First-principles data

- amorphous indium-zinc oxide (1:1 In:Zn), O atom (bonded to 4 In; 3.54 Å from the defect) at interstitial H (charge -1; as a hydroxyl; nearest metals Zn at 2.4 Å, Zn at 2.5 Å, Zn at 2.6 Å, Zn at 2.8 Å and In at 3.3 Å): DFT (r2SCAN) (remark: such values missed their lab check; a learned potential made the glass; it may ionize in a larger cell; metals trap two of the electrons, and in HSE06 such forms are almost never as stable as charge +1) quadrupole coupling C_Q of ¹⁷O 2.67 MHz, field-gradient asymmetry η 0.86
- amorphous In-Ga-Zn oxide (In:Ga:Zn = 1:2:1), O atom (bonded to 1 In and 2 Ga; 3.03 Å from the defect) at interstitial H (charge -1; as a hydroxyl; nearest metals Zn at 2.5 Å, Zn at 2.5 Å, Ga at 2.6 Å, Ga at 2.6 Å and Ga at 2.9 Å): LAK on r2SCAN geometries (remark: such values missed their lab check; a learned potential made the glass; metals trap two of the electrons, and in HSE06 such forms are almost never as stable as charge +1; includes a lasting rearrangement of the glass) quadrupole coupling C_Q of ¹⁷O -4.51 MHz